Calculated properties

- CH₂C(C)CC* dissociation into CH₂CCC* and C* on Ru(0001): rev-vdW-DF2 (remark: not checked against measurements) reaction energy (each species adsorbed separately) -0.16 eV
- conversion of the ring species cyclo[CH(O)CH₂CH₂CHCHCH]* to cyclo[CH(O)CH₂CHCHCHCH]* with release of H* onto Mo(110): RPBE//rev-vdW-DF2 (remark: not checked against measurements) reaction energy (each species adsorbed separately) -0.40 eV